Calculations on Co2Ag2Cu3 [Cm] with LDA (remark: doubtful: it includes the strain energy of another functional's geometry) yield a formation energy per atom of 0.3 eV/atom.
Calculations on V2Re2Mo3 [C2/m] with AM05 (remark: doubtful: it includes the strain energy of another functional's geometry) yield a formation energy per atom of -0.1 eV/atom.
With MACE-MPA-0 (machine-learned potential), we obtain for In4GaP5 [R-3m] a formation energy per atom of 0.0 eV/atom.
Calculations on Zr3NiGa2Al3 [P-62m] with TM (remark: doubtful: it includes the strain energy of another functional's geometry) yield a formation energy per atom of -0.7 eV/atom.
Calculations on Co4Pd3Mn2 [C2/m] with PET-OMat-S (machine-learned potential) yield a formation energy per atom of 0.0 eV/atom.
With r²SCAN, we obtain for LaW2SiGeC [P4mm] a formation energy per atom of -0.4 eV/atom.
With HSE, we obtain for Co2CuIn4 [C2/m] (remark: doubtful: it includes the strain energy of another functional's geometry) a formation energy per atom of 0.1 eV/atom.
With PET-MAD-S 1.6 (machine-learned potential), we obtain for Ra2SH2 [I4/mmm] a formation energy per atom of -1.1 eV/atom.